Task: estimate the RPBE result for As substituting for Si at the coincidence interface of C54 TiSi2(001) with Ta-terminated WC-type TaN(0001) (one solute atom in 1.38 nm², cells matched 7:19 at the surfaces, in-plane twist 4.2°, TaN strains -1.2% and -1.8%, abc setting ordered shortest to longest) (remark: the same calculation in r2SCAN missed its lab check; an idealized interface, with no sites tried inside the TaN; the conductor would break within itself first).
Answer: change in ideal work of separation per segregant atom, Rice-Wang thermodynamic model, segregant on the TaN fracture surface (negative if embrittling) -1.58 eV

Q: What does CCSD(T)//PBE0-D3(BJ) give for the gas-phase reaction SnCl2(OiPr)2 → SnCl2(OiPr) + OiPr (remark: not checked against measurements)?
A: The enthalpy of bond dissociation at 298 K is 325.1 kJ mol⁻¹.

Q: What does r2SCAN+rVV10 give for Er-doped, O-deficient tetragonal Hf₀.₅Zr₀.₅O₂ (P42/nmc) with Er on 18.8% of cation sites and compensating vacancies on 4.69% of O sites (unstressed, disorder represented by a single Hf₁₃Zr₁₃Er₆O₆₁ quasirandom cell) (remark: the tetragonal cell is distorted, and is tetragonal only on average; nearer to cubic than to tetragonal)?
A: The mean atomic charge of Er from Bader analysis is 2.23 e, the mean atomic charge of Hf from Bader analysis is 2.73 e, the mean atomic charge of Zr from Bader analysis is 2.69 e and the mean atomic charge of O from Bader analysis is -1.37 e.

Task: estimate the LAK + Boltzmann transport with a constant relaxation time result for Au₂Be (No. 139) (at the r2SCAN equilibrium geometry) (remark: the same calculation in r2SCAN missed its lab check on Hall coefficients for a constant mean free path; the mean Hall coefficient's sign depends on the scattering that is assumed).
Answer: ordinary Hall coefficient R0 at 295 K in a weak field parallel to a (negative for electron-like carriers) -0.550 ×10⁻¹⁰ m³/C, initial slope dρ_H/dB of the ordinary Hall resistivity at 295 K for B ∥ c (negative if electron-like) -0.015 ×10⁻¹⁰ m³/C and ordinary RH at 295 K (low-field limit, directional average, negative if electron-like) -0.372 ×10⁻¹⁰ m³/C

Q: What does r2SCAN+rVV10 give for a t-HfO₂ (110) slab in vacuum (P42/nmc, 6 cation layers) (Miller indices referred to a 3.6 × 3.6 × 5.2 Å cell, 2×1 surface cell, clean surfaces, symmetry-constrained) (remark: not checked against measurements)?
A: The parent-crystal ΔE vs. bulk monoclinic (P21/c) is 127.8 meV per cation.

Q: What does DD-r2SCAN give for an Auᵢ center in alpha-Al₂O₃ (No. 167) (M_tot = 1 μ_B at q = +2, M_tot = 0 μ_B at q = +1) (remark: the same atoms are lower as another defect; it has rearranged away from the named sites; such values missed their lab check)?
A: The E(q = +2, Req of q = +1) − E(q = +2, Req of q = +2) is 1.42 eV, the dimensionless Huang–Rhys coupling constant S for the defect relaxing in charge state +2 from its charge +1 geometry is 61, the effective phonon energy ħΩ in charge state +2, along the +2/+1 configuration coordinate is 18 meV, the E(q = +1, Req of q = +2) − E(q = +1, Req of q = +1) is 1.77 eV, the dimensionless Huang–Rhys coupling constant S for the defect relaxing in charge state +1 from its charge +2 geometry is 80 and the effective phonon energy ħΩ in charge state +1, along the +2/+1 configuration coordinate is 18 meV.

Q: What does ωB97M-V/C-PCM//B3LYP-D4 with no outer waters give for the formation of [WO(C₂H₂O₃)(OH)₂(H₂O)] from [WO₂(OH)₂(H₂O)₂] and C₂H₄O₃ in aqueous solution with release of 2 H₂O (ligand, in any protonation state: glycolate) (remark: not checked against measurements, and ωB97M-V/SMD's mean absolute error on binding constants is 8.1 log units)?
A: The base-10 logarithm of the equilibrium constant at 25 °C is 5.2.

Task: estimate the DFT (r2SCAN) result for ZnO (P63mc) with Hf on 6.25% of the Zn sites (2.6×10²¹ cm⁻³) (periodic array of neutral dopants, at the undoped r2SCAN lattice, no spin-orbit coupling) (remark: the same calculation in HSE06 missed its lab check).
Answer: calculated host band gap change from the same number of free electrons alone (jellium countercharge, no dopant atoms) -0.115 eV, optical gap widening in a charged cell of the undoped host with as many extra electrons and a uniform positive background 2.667 eV, optical effective mass of the undoped host with the same number of electrons added in a jellium background 0.705 m₀ and unscreened plasma frequency of the undoped host with the same number of electrons in a jellium background 3.22 eV

Q: What does r2SCAN+rVV10 give for Li-doped wurtzite ZnO with 8.33% cation substitution and compensating O vacancies on 4.17% of O sites (unstressed, disorder represented by a single Zn₄₄Li₄O₄₆ quasirandom cell)?
A: The effective number of nearest neighbors of Zn is 3.9, the average bond length of Zn is 1.958 Å, the effective number of nearest neighbors of Li is 3.2, the average bond length of Li is 1.888 Å, the effective number of nearest neighbors of O is 4.0 and the average bond length of O is 1.954 Å.

Task: estimate the rev-vdW-DF2 result for CH₃CH(CH₃)CH₃(a) → CH₃C(CH₃)CH₃(a) + H(a) on HfN(100)-Hf/N (remark: this method missed its lab check; the program warned about an electronic state).
Answer: activation energy from the adsorbed reactant 1.47 eV and saddle-point energy with respect to the gaseous reactant 1.04 eV

Q: What does DFT (r2SCAN) give for Ge on Pb's site in tetragonal PbTiO3 (P4mm)?
A: The Bader charge on Ge for defect charge state q = +2 is 2.35 e, the Bader charge on Ge for defect charge state q = +1 is 1.86 e and the Bader charge on Ge for defect charge state q = 0 is 1.37 e.

Q: What does DFT (r2SCAN) give for a P_In center in bixbyite In₂O₃ (charge +2, on the In site with 6 O at 2.13 to 2.23 Å, atom: O with 1 P at 1.56 Å, 1.6 Å from the defect)?
A: The ground-state partial charge on oxygen from Bader analysis is -1.50 e and the shift in the QTAIM atomic charge of O from its value in the defect-free crystal is -0.21 e.

Q: What does rev-vdW-DF2 give for AlMe2Cl on the clean (111) surface of aluminum (molecular adsorption, coverage 0.91 nm⁻²)?
A: The shortest adsorbate–surface Cl–Al distance is 2.44 Å.

Q: What does ωB97M-V give for the gas-phase reaction SiH2Br2 → SiHBr + HBr (remark: not checked against measurements)?
A: The Δ‡H at 298 K (one step) is 270.9 kJ mol⁻¹, the activation Gibbs energy ΔG‡ at 298 K and 1 bar for a single step is 265 kJ mol⁻¹, the activation Gibbs energy ΔG‡ at 500 K and 1 bar for a single step is 262 kJ mol⁻¹, the activation Gibbs energy ΔG‡ at 700 K and 1 bar for a single step is 259 kJ mol⁻¹ and the entropy change from reactants to transition state at 298 K and 1 bar, one step is 19 J/(mol K).

Task: estimate the DFT (PBEsol) result for V₂B₃ (No. 63) (remark: not checked against measurements).
Answer: areal ballistic conductance for transport normal to the (001) plane 0.887 ×10¹⁵ S/m², areal ballistic conductance for transport normal to the (100) plane 0.739 ×10¹⁵ S/m², areal ballistic conductance for transport normal to the (010) plane 0.615 ×10¹⁵ S/m², areal ballistic conductance for transport normal to the (110) plane 0.736 ×10¹⁵ S/m², areal ballistic conductance for transport normal to the (101) plane 0.779 ×10¹⁵ S/m² and areal ballistic conductance for transport normal to the (011) plane 0.882 ×10¹⁵ S/m²

Q: What does DFT (r2SCAN) give for an O atom (bonded to 1 In and 2 Ga at 1.81 to 2.32 Å) in non-crystalline In-Ga oxide of metal composition In:Ga = 1:5 (no defects, quench #2) (remark: such values missed their lab check; a learned potential made the glass; the sign means little, as η is near 1)?
A: The electric quadrupole coupling constant C_Q of the O-17 nucleus is 4.29 MHz and the ηQ is 0.98.

Q: What does r2SCAN+rVV10 give for a 5-layer stack of MoS2 in AbA BcB CaC AcA BaB stacking (bottom-up stacking notation, uppercase anions) (remark: not checked against measurements)?
A: The conduction band edge at K with respect to the vacuum level above the slab is -4.439 eV, the proportion of the conduction-band-edge state localised in layer 1 from the bottom is 100 %, the proportion of the conduction-band-edge state localised in layer 2 from the bottom is 0.00 %, the proportion of the conduction-band-edge state localised in layer 3 from the bottom is 0.00 %, the proportion of the conduction-band-edge state localised in layer 4 from the bottom is 0.00 % and the proportion of the conduction-band-edge state localised in layer 5 from the bottom is 0.00 %.

Task: estimate the DFT (r2SCAN) result for a freestanding 0.77-nm-thick (100)-oriented thin film of NiSi (No. 62) (atomic layers: 12, termination: Si on Ni (both surfaces), as-cut outer layer spacing: 0.87 Å, adsorbate: Cl (ordered, top surface), coverage: 5.4 atoms/nm²).
Answer: adsorbate height h_Cl measured from the film's topmost atom 1.54 Å, shortest Cl(ads)–Si interatomic distance 2.13 Å and shortest Cl(ads)–Ni interatomic distance 2.43 Å

Q: What does DFT (r2SCAN) give for an O atom (bonded to 4 In; 3.70 Å from the defect) at interstitial H (charge -1; as H on metal; nearest metals Zn at 1.6 Å, In at 2.0 Å, Zn at 2.8 Å, Zn at 3.5 Å and Zn at 3.6 Å) in amorphous In-Ga-Zn oxide (In:Ga:Zn = 2:1:2) (remark: such values missed their lab check; a learned potential made the glass; usually not the lowest form at this charge)?
A: The electric quadrupole coupling constant C_Q of the O-17 nucleus is -2.57 MHz and the ηQ is 0.50.

Q: What does LAK on r2SCAN geometries give for an In atom (neighbours O at 2.07, 2.10, 2.14 and 2.14 Å; nearest metal Zn at 3.01 Å; 2.26 Å from the defect) at an O vacancy (charge +1; the missing O was bonded to 3 In and 1 Zn; nearest metals Zn at 1.8 Å, In at 2.3 Å, In at 2.5 Å, In at 2.8 Å and In at 2.9 Å) in amorphous In-Ga-Zn-O (In:Ga:Zn = 5:1:6) (remark: not checked against measurements; a learned potential made the glass; it may ionize in a larger cell; the isotropic part lacks core polarization; this form is never the stable one in HSE06)?
A: The ¹¹⁵In Fermi contact hyperfine coupling is 1138 MHz, the smallest-magnitude principal value of the ¹¹⁵In hyperfine tensor is 1093 MHz, the intermediate-magnitude principal value of the ¹¹⁵In hyperfine tensor is 1096 MHz and the ¹¹⁵In hyperfine coupling tensor principal component (largest in magnitude) is 1226 MHz.

Q: What does HSE06 on r2SCAN geometries give for an O atom (of a hydroxyl; neighbours Ga at 1.90 Å (which has 4 O), In at 2.12 Å (6 O); H at 1.004 Å; 1.0 Å from the defect) at interstitial H (charge -1; as a hydroxyl; nearest metals Ga at 2.5 Å, In at 2.5 Å, Ga at 2.6 Å, Ga at 3.0 Å and Ga at 3.0 Å) in amorphous In-Ga-Zn-O (In:Ga:Zn = 2:3:1) (remark: such values missed their lab check; a learned potential made the glass; it may ionize in a larger cell; metals trap two of the electrons, and in HSE06 such forms are almost never as stable as charge +1)?
A: The electric quadrupole coupling constant C_Q of the O-17 nucleus is 6.10 MHz and the ηQ is 0.56.

Q: What does rev-vdW-DF2//r2SCAN+rVV10 give for the reaction Mo(CO)6 → Mo(CO)5* + CO* on clean (110) surface of molybdenum (A = 1.12 nm² per cell) (remark: r2SCAN+rVV10 missed its lab check on barriers; a higher saddle may lie on the way; the adsorbed molecule has a nearly broken bond)?
A: The activation energy Ea referenced to the adsorbed state is 0.15 eV.

Task: estimate the DFT (r2SCAN) result for an In atom (bonded to 6 O; 3.45 Å from the defect) at interstitial H (charge +1; as a hydroxyl; nearest metals In at 2.6 Å, In at 2.6 Å, In at 2.9 Å, In at 3.2 Å and Ga at 3.4 Å) in non-crystalline In-Ga oxide of metal composition In:Ga = 2:1 (remark: such values missed their lab check, which had only other elements; a learned potential made the glass).
Answer: ¹¹⁵In quadrupole coupling C_Q (eQV_zz/h) 169 MHz and ηQ 0.62

Task: estimate the optB88-vdW//rev-vdW-DF2 result for AlCl₄(a) → AlCl₃(a) + Cl(a) on CoAl(110)-Al/Co (remark: the same calculation in rev-vdW-DF2 missed its lab check; a bond is so stretched that an adsorbate may be little more than its pieces; the barrier may be too low, as DFT didn't follow the whole path).
Answer: activation energy from the adsorbed reactant 0.35 eV

Task: estimate the r2SCAN+rVV10 result for the reaction Si-C + HF → Si-F + H-C of one molecule with one Si-C bond in amorphous silicon oxycarbide with 9% C and no H (modelled as Si42C10O64) (lowest found in a search over such bonds) (remark: barely checked against measurements; the glass is a bond-switching model; probably about 0.2 eV too low, to judge by coupled cluster on molecules).
Answer: ΔE‡ (relative to the separated gas molecule and glass) 0.72 eV

Q: What does HSE06 at r2SCAN's lattice give for Al on Si's site next to B on Si's site in 4H-SiC (P63mc) (4H polytype, charge -1, Cs symmetry)?
A: The average B–C bond length over 3 bonds to the defect B is 1.638 Å.

Task: estimate the transition-state theory on ωB97M-V//r2SCAN+rVV10 result for methoxo(methyl)bis(methylcyclopentadienyl)hafnium adsorbed on a full inhibitor layer of trimethoxy(propyl)silane (bound by Si(nPr)(OMe)3 + H* → SiC5H13O2* + CH4O; 2.8 per nm²), less one molecule per cell, on non-crystalline SiO₂ with 4.1 surface OH groups per square nanometer (A = 1.45 nm² per cell) (remark: not checked against measurements; one patch of a glass that a learned potential made; the slab has a lower form; with estimated vibrations).
Answer: Arrhenius activation energy for molecular desorption (250 °C) 0.91 eV, common logarithm of k_des in s⁻¹ for the molecularly adsorbed species leaving intact at 150 °C 7.8, common logarithm of k_des in s⁻¹ for the molecularly adsorbed species leaving intact at 250 °C 10.0 and common logarithm of k_des in s⁻¹ for the molecularly adsorbed species leaving intact at 350 °C 11.4

Q: What does BEEF-vdW on rescaled rev-vdW-DF2 geometries give for one H dopant at a first-layer Ir lattice site of the Ir(111) slab (H sits at the side of the vacancy, whose formation is included) (remark: the same calculation in rev-vdW-DF2 missed its lab check on pure metals)?
A: The substitution energy (H taken from gaseous ½ H2, Ir returned to solid Ir) is 1.12 eV and the energy of segregation from the corresponding site 4.4 Å deep to this site (negative if favorable) is -1.11 eV.

Q: What does PBE0-D3(BJ) give for the gas-phase reaction InBr3(NMe3) → InBr3 + NMe3?
A: The R(In-N_LG) in the reactant, LG = leaving group is 2.292 Å, the overall Wiberg-Mayer bond order between the leaving ligand and the rest of the complex is 0.38, the relaxed stretching force constant of the bond being broken is 103 N/m, the net Bader charge on the leaving group in the reactant is 0.15 e and the electronic bond dissociation energy without fragment relaxation is 168 kJ mol⁻¹.

Q: What does rev-vdW-DF2 give for SiF₃CH₃/t-MoSi₂(112) (Si-terminated)?
A: The internal C-H bond length of the adsorbate is 1.10 Å, the internal C-Si bond length of the adsorbate is 1.83 Å and the d_max(Si-F) within the adsorbate is 1.60 Å.

Q: What does PBEsol ΔSCF on r2SCAN+rVV10 geometries give for a surface Ti atom (bonded to H and 8 Si, and to C and Pt of the adsorbate; level with the adsorbate-free surface's top heavy atom) beside reacted Pt(MeCp)Me3 (split into C3H9Pt (on Si and Ti) and C6H7 (on Ti)) on bare C54-TiSi2(001) (coverage 0.64 per nm²) (remark: its lab check passed, but had no case like this; the thin slab distorts; the surface is metastable, as it has a lower form; other products may be lower)?
A: The Ti 2p3/2 core-level shift with respect to the substrate line is 0.56 eV.

Q: What does HSE06 on r2SCAN+rVV10 geometries give for rutile TiO2 with 2 Sc for Ti and 1 O vacancy in 8 formula units (lowest arrangement found, (110) film clamped to the lattice of SnO2, space group Cm) (remark: not checked against measurements; for one orientation of the dopants)?
A: The calculated Eg is 3.8 eV.